Computed values

crystal  symmetry  system  functional  remark  result
O/Rh(111) with 16.1 O atoms nm⁻² adsorbed on the originally clean surface  -  reaction H2O(g) → O(surface) + H2(g), 0.75 nm² cell  r2SCAN+rVV10  this method missed its lab check; r2SCAN+rVV10's magnetism here may be an artefact  coverage-averaged reaction energy, 0 → this coverage 0.98 eV
gas-phase protolysis Pt(MeCp)(CH3)2(OH) + H2O → Pt(MeCp)(CH3)(OH)2 + CH4  -  -  PBE0-D3(BJ)//ωB97X-D3(BJ)  the same calculation in ωB97M-V missed its lab check on activation energies  activation enthalpy at 298 K relative to the separated reactants on the singlet surface 156.0 kJ mol⁻¹
ZnO  -  Al–Cu complex (AlZn–CuZn), charge +1, spin 1/2, about Cs symmetry, nucleus: Al with 4 O at 1.77 to 1.79 Å, part of the defect, 3.28 Å from the atom with the most spin  r2SCAN on HSE06 geometries  the isotropic part lacks core polarization  isotropic component of the aluminum-27 hyperfine interaction -0.81 MHz; axial part b of the aluminum-27 hyperfine interaction (A∥ = A_iso + 2b) 0.52 MHz
CdS  F-43m  in shear on (111) along [1-10], other stresses relaxed  RPBE  -  shear force per unit deformed area at 42% shear strain 2.58 GPa
GaAs  -  C–Ga complex (CAs–GaAs), charge 0, spin 1/2, about Cs symmetry, nucleus: Ga with 3 As at 2.41 to 2.48 Å and 1 Ga at 2.52 Å, 2.52 Å from the atom with the most spin, mean of 2 alike  PBEsol on HSE06 geometries  probably depends on the cell's size  local spin population from Voronoi analysis 0.100 electrons
monoclinic HfO₂  P2₁/c  S–Sn complex (SO–SnHf), charge +4, at a 3-fold site of O, C1 symmetry, local vibrational mode: the highest of 2, mainly a stretch of O-S  RPBE at r2SCAN's lattice  its lab check passed, but had no case like this  mode frequency (harmonic) 956 cm^-1
Mo(CH3NCH2)(N(CH3)2)3 adsorbed on Mo/Si-terminated tetragonal MoSi2(110)  -  -  rev-vdW-DF2  -  shortest Mo-Si distance (adsorbate Mo, surface Si) 2.51 Å; shortest bond from adsorbate Mo to surface Mo 3.07 Å; shortest C-Mo distance (adsorbate C, surface Mo) 2.27 Å; shortest H-Mo distance (adsorbate H, surface Mo) 2.07 Å; shortest N-Mo distance (adsorbate N, surface Mo) 2.22 Å; longest intra-adsorbate Mo-N bond length 2.29 Å
amorphous AlN network  -  reaction Al-N + CH3OH → Al-OCH3 + H-N of one molecule with one Al-N bond, at one 1.9 Å bond picked for a low transition state, with the attacked Al bonded to 4 N, and the leaving N to 5 Al at angles of 85°, 96°, 104° and 133° to the bond  r2SCAN on r2SCAN+rVV10 geometries  barely checked against measurements; a learned potential made the glass; other bonds change too; probably about 0.2 eV too low, to judge by coupled cluster on molecules; the search is unsure in glasses with a metal; includes the molecule's move from another atom, where it may react more easily; next to no barrier is left with zero-point energy; the attacked bond doesn't fully break  ETS − E(lowest state of the molecule beside the bond) 0.01 eV
hydroxylated α-Al2O3(0001), with 15.3 bridging OH per nm²  -  surface O atom (bonded to H and 2 Al, and to Hf of the adsorbate; level with the adsorbate-free surface's top heavy atom) beside the adsorbed product of the step O-H* + O-Hf(OH)3* → (O)2Hf(OH)2* + H2O (earlier: HfCl4 binds at O-H and loses Cl as HCl, then H2O replaces the grafted group's Cl with OH, releasing HCl (three times)), coverage 0.73 per nm²  r2SCAN+rVV10  the product may have lower forms  d(O–H) 0.97 Å; smallest bonded O–Al distance 1.87 Å; longest O–Al bond length 2.04 Å; bond length between surface O and adsorbate Hf 2.24 Å
amorphous In-Zn oxide (In:Zn = 5:1)  -  O atom (neighbours In at 2.10 Å (which has 6 O), In at 2.15 Å (5 O), In at 2.29 Å (5 O), In at 2.42 Å (6 O)), defect-free, quenched sample 5, 1 eV broadening, energy scale calibrated to ZnO's measured peak  r2SCAN with half a core hole  not checked against measurements; a learned potential made the glass  peak absorption cross section at the oxygen K edge (1st peak out of 4) 1.27 Mb; cross section at the 2nd of 4 maxima in the O K-edge NEXAFS 0.77 Mb; photoabsorption cross-section σ at the 3rd of 4 O K-edge peaks 0.64 Mb; O K-edge absorption cross section at the 4th of 4 peaks 0.47 Mb
SiO₂ with an underlying Si₃N₄ layer  -  N dangling bond (backed by two Si) with Se in place of the N (charge 0; 4.2 Å into the amorphous Si3N4 from the interface; nearest its centre are Se at 0.0 Å, Si at 2.1 Å and Si at 2.2 Å) in a stack  PBEsol on HSE06 geometries  atoms' shifts narrowly missed their lab check; one small model of the interface  defect-induced N 1s core-level binding energy shift (initial-state approximation, single atom at 3.3 Å from the defect centre, lower-valued of 2 groups there) 0.04 eV; defect-induced ΔEB(N 1s) (initial state, one atom 3.3 Å from the defect center, higher of 2 distinct values there) 0.21 eV; defect-induced N 1s BE shift in the initial-state approximation (one atom, 3.4 Å from the defect center) 0.00 eV
a-InGaZnO (In:Ga:Zn = 1:1:2)  -  O atom (bonded to 1 Ga and 3 Zn; 3.55 Å from the defect) at an O vacancy holding one H (charge -1; as H on metal; the missing O was bonded to 1 Ga and 2 Zn; nearest metals Zn at 1.6 Å, Ga at 1.7 Å, Zn at 2.1 Å, Zn at 3.2 Å and Ga at 3.3 Å)  HSE06 on r2SCAN geometries  such values missed their lab check; a learned potential made the glass; it may ionize in a larger cell; metals trap two of the electrons, and in HSE06 such forms are almost never as stable as charge +1  electric quadrupole coupling constant C_Q of the O-17 nucleus 1.93 MHz
intermediate in the aqueous cleavage of the Ge-N bond of Ge(OH)3-NHGeH3 (a cluster model of germanium oxynitride) by water  -  3 further explicit waters, in pure water, associative path; at this point: adduct  ωB97M-V/SMD//B3LYP-D4  -  Wiberg bond index (WBI) for the Ge-N bond to the departing group 0.47; net atomic charge of the germanium centre from intrinsic atomic orbitals 1.69 e; leaving N atom charge (IAO) -0.85 e
Si2CN4  Aea2  Mg on C's site  DD-RSH-CAM  this charge state isn't settled  minimum Mg–N interatomic distance in charge state -1 1.91 Å; off-center distance of the Mg dopant, charge state -1 1.52 Å; minimum Mg–N interatomic distance in charge state -2 1.91 Å; off-center distance of the Mg dopant, charge state -2 1.11 Å
interstitial H in amorphous In-Ga-Sn-Zn oxide (In:Ga:Sn:Zn = 2:1:1:2)  -  mean over sites  HSE06 + transition-state theory with r2SCAN prefactors  a learned potential made the glass; not checked against measurements; only 9 of 18 sites gave a value; in r2SCAN it would probably ionise first at some sites; a larger cell would probably lower r2SCAN's barrier at most sites  common logarithm of the jump frequency in s⁻¹, lowest-barrier step from H on a metal to a hydroxyl group, charge -1, 100 °C -1.1; common logarithm of the jump frequency in s⁻¹, lowest-barrier step from H on a metal to a hydroxyl group, charge -1, 250 °C 3.0; common logarithm of the jump frequency in s⁻¹, lowest-barrier step from H on a metal to a hydroxyl group, charge -1, 400 °C 5.3
zircon-type ZrSiO₄  -  P–P complex (PSi–PSi), charge +1, spin 1/2, about Cs symmetry, nucleus: P with 4 O at 1.53 to 1.55 Å, part of the defect, 3.02 Å from the atom with the most spin  HSE  this charge is never the stable one; the isotropic part lacks core polarization  ³¹P Fermi contact hyperfine constant 0.46 MHz; anisotropic part of the ³¹P hyperfine tensor, (A∥ − a_iso)/2 0.84 MHz
an Al vacancy near the interface of Si3N4 on the polar faces of Al0.25Ga0.75N  -  3.2 Å into the Al0.25Ga0.75N from interface 1, the metal face, (0001), of Al0.25Ga0.75N against Si3N4, at a site bonded to 4 N  HSE  one site in one model; the defect moves or rebonds away from this site  total spin magnetisation in charge state -2 1 μB; d(N–N), shortest across the vacancy in the -2 charge state 3.47 Å; highest Hirshfeld atomic spin density, on N, q = -2 0.75 μB
C  Fd-3m  Mn on C's site, net spin 2 μB at charge +1 and 1 μB at charge 0  HISS  -  generalised configuration coordinate offset ΔQ between the +1 and 0 charge states 0.19 amu^½ Å; largest shift in atomic position between the relaxed +1 and 0 charge states 0.02 Å
Si(100)-2×1 with the dangling bond of every dimer atom saturated by one H  -  etch step (*Si)2(*SiH)Si• + Br2(g) → (*Si)2(*SiH)SiBr + Br(g) (the dangling bond taking Br from Br2), 1.18 nm² cell  HSE06-D3(BJ)//r2SCAN+rVV10  not checked against measurements; its electronic state is in doubt; without the halogen atom's spin-orbit coupling  relative energy of the adsorbed product state (separated reactants = 0) -2.01 eV
SrF2(111)  -  reaction Sr* + 2 F* + HNMe2(g) → Sr vacancy + SrF(NMe2)(g) + HF(g) at a top Sr atom (originally bonded to 7 F), 1.29 nm² cell  rev-vdW-DF2//r2SCAN+rVV10  r2SCAN+rVV10 missed its lab check on which materials etch  net reaction energy per atom removed 7.86 eV
β-Ga₂O₃  C2/m  Be–Ca complex (BeGa–CaGa), charge 0, at a 6-fold site of Ga and a 4-fold site of Ga, C1 symmetry, local vibrational mode: the 2nd highest of 2, shared by the defect's O and Be  r²SCAN  -  fraction of the mode's kinetic energy localized on the defect's Be atom 0.34; normalised kinetic energy distribution (KED) weight in the mode for a neighbouring O atom 1.51 Å away from the defect's O 0.31; fraction of the mode's kinetic energy localized on the defect's O atom 0.25; squared amplitude of the normalised mass-weighted eigenvector on one O atom at a distance of 1.58 Å from the defect Be 0.05
a-InGaZnO (In:Ga:Zn = 3:1:1)  -  Ga atom (bonded to 4 O; 3.60 Å from the defect) at an O vacancy with one H 2.7 Å away (charge -1; as H on metal; the missing O was bonded to 2 In and 1 Ga; the metals nearest to the vacant site are In at 1.5 Å, Ga at 1.7 Å, In at 2.9 Å, Zn at 3.2 Å and In at 3.3 Å)  r²SCAN  not checked against measurements; a learned potential made the glass; metals trap two of the electrons, and in HSE06 such forms are almost never as stable as charge +1; includes a lasting rearrangement of the glass; without the cell's charged background, about 0.2 eV higher per unit of positive charge; with the core hole its sign may differ  ΔEB(Ga 1s, initial state) with respect to the pristine-film Ga average -0.06 eV; ΔEB(Ga 1s, initial state) with respect to the same site in the defect-free cell -0.03 eV
In-Ga-O in the amorphous phase (In:Ga at. ratio 1:2)  -  O atom (bonded to 3 In and 1 Ga; 3.90 Å from the defect) at an O vacancy holding two H (charge +2; as one H on metal and a hydroxyl; the missing O was bonded to 3 Ga; nearest metals Ga at 2.0 Å, Ga at 2.1 Å, Ga at 2.3 Å, Ga at 2.8 Å and Ga at 3.1 Å)  r²SCAN  not checked against measurements; a learned potential made the glass; without the cell's charged background, about 0.2 eV higher per unit of positive charge; with the core hole its sign may differ  ΔEB(O 1s, initial state) with respect to the pristine-film O average 0.24 eV; ΔEB(O 1s, initial state) with respect to the same site in the defect-free cell 0.12 eV
alpha-TeO₂  P4₁2₁2  Pt in an interstitial position (Ptᵢ)  r²SCAN  this charge state isn't settled  minimum Pt–O interatomic distance in charge state +4 1.96 Å; minimum Pt–O interatomic distance in charge state +2 1.99 Å; minimum Pt–O interatomic distance in charge state 0 1.99 Å; minimum Pt–O interatomic distance in charge state -2 2.06 Å; minimum Pt–O interatomic distance in charge state -3 2.07 Å